Computed values

Task: estimate the HSE06 result for CuAuCdGeS3Te in P1 (at p = 1 GPa) (remark: without LO-TO splitting).
Answer: maximum zone-center phonon frequency (no LO-TO splitting) 375 1/cm

Task: estimate the LDA+SOC result for trigonal barium disilicide ([11-20] axis strained by -2.4%, remaining dimensions unchanged).
Answer: electronic density of states near the Fermi level (within about 0.2 eV) 0.328 states/eV per atom and mean carrier speed at the Fermi energy 5.869 10⁵ m/s

Task: estimate the rSCAN result for the tantalum tungsten molybdenum phosphide Ta2WMoP4 in P-6m2.
Answer: theoretical bandgap 0.00 eV

Q: What does r2SCAN+rVV10 give for CdSn2I6 in C2/m (+1% uniaxial strain along [100], other dimensions held) (remark: without LO-TO splitting)?
A: The maximum zone-center phonon frequency (no LO-TO splitting) is 140 1/cm.

Q: What does PET-OMat-S (machine-learned potential) give for In6NP4As in P3m1?
A: The mean atomic volume is 25.2 Å³ per atom.

Q: What does PBEsol give for GaPOSe3 in P1?
A: The average high-frequency dielectric constant is 6.309 and the static refractive index n(0) averaged over directions is 2.512.

Q: What does HSE06 give for Al2Ga2GeAs2Se in C2?
A: The mean nearest-neighbour (NN) distance of gallium for a coordination number of 4 is 2.490 Å and the mean nearest-neighbour (NN) distance of aluminum for a coordination number of 4 is 2.471 Å.

Q: What does r2SCAN give for AgAl in P42/mmc?
A: The electronic density of states near the Fermi level (within about 0.2 eV) is 0.295 states/eV per atom.

Q: What does MACE-MPA-0 (machine-learned potential) give for WAuNi2 intermetallic in I-4m2?
A: The formation enthalpy is 0.19 eV atom⁻¹.

Task: estimate the HSE06 result for Ru2CoAl3 intermetallic in P4/mmm.
Answer: electronic density of states near the Fermi level (within about 0.2 eV) 0.352 states/eV per atom, shear modulus (VRH average) 132.7 GPa, polycrystalline Young's modulus (Hill) 329.9 GPa, elastic constant C11 387.5 GPa, elastic constant C12 115.6 GPa and elastic constant C13 131.8 GPa

Q: What does r2SCAN+rVV10 give for Sr2AsCl in R-3m ((0001) in-plane biaxial strain of +1%)?
A: The theoretical smallest direct gap is 1.712 eV.

Q: What does r2SCAN give for NaAlSeS in C2?
A: The mean atomic volume is 23.7 Å³ per atom.

Task: estimate the PET-OMAD-S (machine-learned potential) result for ZrCuSn in P63mc.
Answer: bulk modulus B 110 GPa

Task: estimate the SevenNet-0 (machine-learned potential) result for W3N2 in R-3m.
Answer: mean atomic volume 11.4 Å³ per atom

Task: estimate the MACE-MPA-0 (machine-learned potential) result for GaAlBAs3 in Imm2.
Answer: Debye temperature Θ_D from the average sound velocity 336.7 K

Q: What does r2SCAN give for the scandium tungsten nitride ScWN3 in Ama2?
A: The static dielectric constant is 26.8.